Calculated properties

| compound | system | method | remark | E$_{TS}$ − E$_{IS}$, with the adsorbed state as initial state (IS) [eV] | E$_{TS}$ relative to the separated reactants [eV] |
|---|---|---|---|---|---|
| methylated amorphous SiO2 (a model of SiOCH), with 2.8 Si-CH3 and 1.4 OH per nm² | reaction CF3C2H4SH → C3H4F3S* + H* (by S-H scission, opening one of the surface's Si-O bonds), 1.45 nm² cell | rev-vdW-DF2//r²SCAN+rVV10 | r2SCAN+rVV10 missed its lab check on barriers; one patch of a glass that a learned potential made; the slab may have a lower form | 1.42 | 0.77 |